First-principles data

According to rev-vdW-DF2, *IrF6 + *Zn → *IrF5 + *ZnF on Ir(111) has a transition-state Ir–F bond length for the bond being broken of 2.21 Å, a dTS(F-Zn), forming bond of 2.90 Å, a ν‡ (magnitude of the imaginary frequency, fixed slab) of 39 cm⁻¹, a Bader charge on the adsorbate in the transition state (net) of -0.91 e and a ΔZPE‡ (forward) of -0.01 eV.